Computed values

r²SCAN run on oxygen vacancy with incorporated hydrogen near the interface between amorphous La2O3 and the amorphous SiO2 beneath it, d_int = 0.3 Å (in a-SiO2, from interface #1) (remark: one site in one model; includes a wider rearrangement of the stack; its depth differs with its charge; not checked against measurements) finished: binding energy of H relative to interstitial H at 3.5 Å into the amorphous SiO2, positive for bound, EF at the a-La2O3 CBM = 0.27 eV